First-principles data

* hexagonal titanium(III) nitride (TiN) [P6₃/mmc, #194]: r2SCAN meta-GGA Fermi-level density of states 0.509 states/eV per atom
* cubic Laves phase Au₂Pb, (110) biaxial strain, ε = +3.6%: EAM (force field) (remark: without LO-TO splitting) top zone-centre optical mode 128 1/cm
* WMoSe2Te2 [P3m1], +0.75% biaxial strain in the (0001) plane: r2SCAN meta-GGA average electron effective mass 0.49 m_e
* tetragonal cadmium lead telluride (CdPbTe₂) [P4̄m2, #115]: DFT (PBEsol) ΔHf -0.19 eV per atom